Formula, System, Method, Remark, Result
TiN(111) surface with 1 ML of F at the lattice positions of the next N layer, "reaction F* + MoOCl4 → Cl* + MoOFCl3, 0.93 nm² supercell", rev-vdW-DF2//r2SCAN+rVV10, r2SCAN+rVV10 missed its lab check on barriers; a lower path may exist; a structure isn't fully relaxed; its electronic state is in doubt; other bonds change too; the path was followed in a higher electronic state; the saddle may be that of another motion, transition-state energy relative to the separated reactants -0.09 eV; largest E_a from a path minimum 0.32 eV
OH-terminated amorphous HfO2 (6.7 OH nm⁻²), "reaction O-H* + Hf(NMe2)4 → O-Hf(NMe2)3* + HNMe2 (Hf(NMe2)4 = tetrakis(dimethylamido)hafnium) at a full inhibitor layer of octylphosphonic acid (bound by OctPO3H2 + OH* → PC8H17O3* + H* + H2O; 5.0 per nm²), less one molecule per cell,, at a gas pressure of 10 Pa, in a 1.19 nm² simulation cell", transition-state theory on ωB97M-V//r2SCAN+rVV10, "not checked against measurements; from a constrained structure, not a true saddle; one patch of a glass that a learned potential made; the reference layer relaxed to a lower form; with estimated vibrations", log10 of the rate constant from the adsorbed state in s⁻¹ at 250 °C -40.8